Simulation summary

Within DFT-LDA, NPtV<sub>3</sub> (space group No. 221) is found to have a Hill-averaged Poisson ratio of 0.283, a longitudinal wave velocity of the polycrystalline aggregate of 6.771 km s⁻¹, a transverse elastic wave velocity in the polycrystal of 3.723 km s⁻¹ and a θ<sub>D</sub> from elastic constants of 547.3 K.

Within DFT (r2SCAN), In3GaP4 (space group R-3m) is found to have a volumetric mass density of 5.659 g cm⁻³, an average nearest-neighbor distance ⟨d<sub>NN</sub>⟩ of 2.682 Å, a unit-cell edge length a of 3.823 Å, a c lattice constant of 37.43 Å and a ⟨d⟩ from the P site to its 6 NNs of 2.704 Å.

MoRuZr (space group No. 107) was studied in DFT (r2SCAN), where its average volume per atom equals 16.9 Å³/atom.

Within PET-OMat-S (machine-learned potential), TiHfSi2 (space group Pmc21) is found to have an average volume per atom of 16.1 Å³/atom.

Within r²SCAN+SOC, AgI<sub>6</sub>K<sub>2</sub>Y (space group No. 146) is found to have an average volume per atom of 41.6 Å³/atom.

Within mBEEF, MoNb<sub>2</sub>Si<sub>6</sub> (space group No. 21) is found to have a theoretical E<sub>gap</sub> of 0.00 eV.

molybdenum hemicarbide (space group No. 164) was studied in optB88-vdW, where its average DOS within approximately ±0.4 eV of the Fermi level equals 0.552 states/eV per atom.

InAlSe2Te (space group Cm) was studied in r²SCAN+D3(BJ), where its minimum first-shell distance around Te equals 2.804 Å and its longest Te–neighbour distance in the first coordination sphere equals 2.866 Å.